crystal & space group & system & theory & remark & result \\
\hline
elementary step cyclo[C(CH)CHCHCHCH]* + O* -> cyclo[C(C)CHCHCHCH]* + OH* on the Rh(111) surface & - & - & r2SCAN+rVV10//rev-vdW-DF2 & not checked against measurements; the slab's lower magnetic state isn't used & reaction energy (each species adsorbed separately) 0.15 eV \\
amorphous TiO$_2$ with 4.1 OH/nm² & - & reaction [C6H6N]* + MoO2Cl2 → Cl* + [C6H6N]MoO2Cl at a full inhibitor layer of aniline (bound by aniline + OH* → C6H6N* + H2O; 2.7 per nm²), 1.46 nm² periodic slab, gas held at 10 Pa & transition-state theory on rev-vdW-DF2//r2SCAN+rVV10 & not checked against measurements; an unconfirmed saddle; one patch of a glass that a learned potential made; with estimated vibrations & log10 of the net rate per site in s⁻¹, ignoring competing reactions (250 °C) 2.7; log10 of the net rate per site in s⁻¹, ignoring competing reactions (400 °C) 2.0; log10 of the net rate per site in s⁻¹, ignoring competing reactions (550 °C) 1.6 \\
a-In–Ga–Zn–O with cation ratio In:Ga:Zn = 2:2:1 & - & O atom (bonded to 1 In, 1 Ga and 2 Zn; 3.72 Å from the defect) at interstitial H (charge +1; as a hydroxyl; nearest metals Ga at 2.4 Å, Zn at 2.5 Å, Ga at 2.5 Å, Ga at 2.8 Å and In at 2.9 Å) & LAK on r2SCAN geometries & such values missed their lab check; a learned potential made the glass; includes a lasting rearrangement of the glass; the sign means little, as η is near 1 & quadrupole coupling C_Q of ¹⁷O -1.32 MHz \\
beta-molybdenum disilicide & P6$_2$22, no. 180 & aluminum interstitial defect & r2SCAN with HSE06 band edges & a further charge may be stable; a lower state may be missing; this method missed its lab check & lowest stable charge 0.00 e \\